DFT results

Pt5AlGe (P4/mmm) by PET-OMat-S (machine-learned potential) => heat of formation -0.6 eV per atom
Al5PAs2Sb2 (Imm2) by PET-OMat-S (machine-learned potential) => shear modulus (VRH average) 35.71 GPa, polycrystalline Young's modulus (Hill) 89.69 GPa, ν_VRH 0.256, Vickers hardness HV from an empirical formula 5.392 GPa, polycrystalline longitudinal sound velocity 5.456 km/s, shear sound speed (polycrystalline) 3.125 km/s
SrHgIn2Ge (I4mm), -2.4% equibiaxial strain in (110) by HSE06 (remark: without LO-TO splitting) => highest phonon wavenumber at q = 0 (without LO–TO splitting) 196 cm^-1
Ta4Pt (I4/m) by HSE12s => atomic volume 17 Å³ per atom
TaNbRuCu (P2/m) by PBEsol+DMFT => highest long-lived on-site d-electron moment in the paramagnetic (PM) phase 0.119 Bohr magnetons, maximum short-time (τ = 0) d-shell moment 1.728 Bohr magnetons, effective mass enhancement 1.081
Na3TeF (Pm-3m), +2.4% [111] uniaxial strain by HSE06+BSE => 589 nm refractive index with excitonic contributions included 2.411
Ti2W3 (R-3m), +3% equibiaxial strain in (0001) by SG4 => atomic volume 16 Å³ per atom
AgGaC4P2N2 (Cmm2) by PET-OMAD-S (machine-learned potential) => lowest optical-branch frequency at the BZ center (negative for an imaginary mode) 32.58 cm^-1
SeTe2 (P1), +1% biaxial strain in the (001) plane by r2SCAN+D3(BJ) => lowest optical-branch frequency at the BZ center (negative for an imaginary mode) 45.51 cm^-1
CsK2Cl3 (P-3m1) by r2SCAN => heat of formation -2.2 eV per atom
W3Te5O (Cm) by rVV10 => heat of formation -0.2 eV per atom
W2IrPt (I4/mmm) by PET-OMat-S (machine-learned potential) => shear modulus (VRH average) 161.2 GPa, polycrystalline Young's modulus (Hill) 410.1 GPa, relative energy vs. the Pmm2 polymorph 39.98 meV atom⁻¹, ν_VRH 0.272, polycrystalline longitudinal sound velocity 5.020 km/s, shear sound speed (polycrystalline) 2.810 km/s
inverse Heusler Mn2NiGa (F-43m) by PBEsol (remark: doubtful) => electronic density of states near the Fermi level (within about 0.2 eV) 0.784 states/eV per atom, Fermi-surface average of vF 1.981 10⁵ m/s, DOS spin polarization near EF -45.98 %, largest local spin magnetic moment μ_spin 2.852 Bohr magnetons
Ru2RhNiAl4 (Pmm2) by MACE-MPA-0 (machine-learned potential) => K0 190 GPa
RbZnP (P6_3/mmc) by r2SCAN => volumetric mass density 3.856 g/cm3, mean nearest-neighbour (NN) spacing 2.769 Å, cell parameter a 4.081 Å, c-axis length 10.86 Å, average of the 12 shortest interatomic distances from the Rb site 3.595 Å
Sc2AlTl (Fm-3m) by r2SCAN => atomic volume 21 Å³ per atom
SnSc4Te7 (P-3m1) by rVV10 (remark: without LO-TO splitting) => highest phonon wavenumber at q = 0 (without LO–TO splitting) 232 cm^-1
SnSiO4 (Pnc2) by PBEsol => electron band mass 0.27 m0
W2OF8 (C2/m), +3.6% (001) biaxial strain, out-of-plane dimension fixed by HISS => calculated electronic band gap 1.6 eV
LaPtGe2Sn (I4mm) by PBEsol => electronic density of states near the Fermi level (within about 0.2 eV) 0.284 states/eV per atom
Ti5Te (Cmmm) by HSE06 => electronic density of states near the Fermi level (within about 0.2 eV) 0.683 states/eV per atom, shear modulus (VRH average) 57.40 GPa, polycrystalline Young's modulus (Hill) 148.8 GPa, ν_VRH 0.296, polycrystalline longitudinal sound velocity 5.849 km/s, shear sound speed (polycrystalline) 3.148 km/s
MgPtAl5 (P4/mmm) by HSE06 (remark: doubtful: the k-mesh, or the interpolation on it, may be too coarse) => electronic density of states near the Fermi level (within about 0.2 eV) 0.323 states/eV per atom
MgZn2O3 (P31m) by r2SCAN => heat of formation -2.0 eV per atom
KBrCl2 (P6_3/mmc) by r2SCAN+D3(BJ) => average high-frequency dielectric constant 2.560, mean long-wavelength refractive index 1.600, birefringence Δn (ne − no) 0.558